Formula, Symmetry, System, Method, Remark, Result
rhombohedral intermetallic ZrRh₄Ga₃, "R-3m, no. 166", -, WC, -, density of states within about 0.2 eV of the Fermi level 0.576 states/eV per atom
Mn2NiIn3, P4/mmm, -, LAK, -, density of states within about 0.2 eV of the Fermi level 0.537 states/eV per atom; spin polarisation near the Fermi level -45.54 %; largest spin moment on one atom 3.862 μB
La2AgAuSn4, Amm2, -, r2SCAN, -, density of states within about 0.2 eV of the Fermi level 0.364 states/eV per atom
Pd3Cu2In2, R-3m, -0.5% biaxial strain in the (0001) plane, r2SCAN, -, "density of states within about 0.2 eV of the Fermi level 0.337 states/eV per atom; energy relative to the unstrained cell 0.681 meV/atom; mean in-plane stress, positive in tension -1.406 GPa"
D022 TaPd3, I4/mmm, -, LDA, -, density of states within about 0.2 eV of the Fermi level 0.364 states/eV per atom; mean Fermi velocity 5.240 10⁵ m/s
Hf2SnSe4Te2, C2/m, -, rev-vdW-DF2, -, density of states within about 0.2 eV of the Fermi level 0.299 states/eV per atom
Pd8Te, I4/mmm, "+2.25% uniaxial strain along [110], other dimensions held", BEEF-vdW, -, density of states within about 0.2 eV of the Fermi level 1.069 states/eV per atom
ScHf2N3, P-3m1, -, PBEsol, -, density of states within about 0.2 eV of the Fermi level 0.249 states/eV per atom; shear modulus (Hill average) 178.9 GPa; Young's modulus (Hill average) 435.6 GPa; elastic constant C11 489.6 GPa; elastic constant C12 133.8 GPa; elastic constant C13 150.9 GPa
tetragonal chromium cobalt palladium nitride CrCo₂PdN, "P4/mmm, no. 123", +1.6% uniaxial strain parallel to [001], r2SCAN, -, density of states within about 0.2 eV of the Fermi level 0.728 states/eV per atom; spin polarisation near the Fermi level -8.62 %; largest spin moment on one atom 2.916 μB
hexagonal intermetallic LaNiCd, "P-62m, no. 189", -, PBEsol, -, density of states within about 0.2 eV of the Fermi level 0.701 states/eV per atom
orthorhombic intermetallic PdSn₄, "Ccce, no. 68", +3% uniaxial strain parallel to [100], LAK, -, density of states within about 0.2 eV of the Fermi level 0.358 states/eV per atom
orthorhombic intermetallic Mn₅Co, "Pmmm, no. 47", -, TPSS, -, density of states within about 0.2 eV of the Fermi level 1.002 states/eV per atom
cubic intermetallic IrMn₇, "Fm-3m, no. 225", +1% uniaxial strain parallel to [001], PBEsol, -, "density of states within about 0.2 eV of the Fermi level 1.525 states/eV per atom; largest spin moment on one atom 0.000 μB; energy relative to the unstrained cell 0.910 meV/atom; uniaxial stress, positive in tension 2.873 GPa"
tetragonal tantalum iron germanide Ta₄Fe₅Ge, "P4/mmm, no. 123", -, TPSS, -, density of states within about 0.2 eV of the Fermi level 0.683 states/eV per atom; spin polarisation near the Fermi level 60.56 %; largest spin moment on one atom 1.251 μB
rhombohedral intermetallic Fe₃Cu₄, "R3, no. 146", +3% isotropic strain within the (10-10) plane, HSE12, "doubtful: the cells may be in different spin or electronic states, so their differences needn't come from the stated change", density of states within about 0.2 eV of the Fermi level 0.257 states/eV per atom; spin polarisation near the Fermi level -18.91 %; largest spin moment on one atom 3.296 μB
monoclinic HfSnS₃Se, "Cm, no. 8", -2.4% uniaxial strain parallel to [010], rev-vdW-DF2, -, "density of states within about 0.2 eV of the Fermi level 0.155 states/eV per atom; energy relative to the unstrained cell 4.118 meV/atom; uniaxial stress, positive in tension -2.487 GPa"